With r2SCAN, we obtain for CsHf10RhZn3Bi4 (P4mm, No. 99) a formation energy of -0.3 eV/atom. With r²SCAN+rVV10, we obtain for the (130) surface of CsAgZrTe2S (Cmcm) a surface energy of 0.4 J/m2. With r2SCAN, we obtain for Hf4Ge3 (I-43d, No. 220) a magnetic moment of 0.0 μB/atom. With r2SCAN, we obtain for L12 scandium trialuminide (Pm-3m, No. 221) a volume of 17 Å³/atom.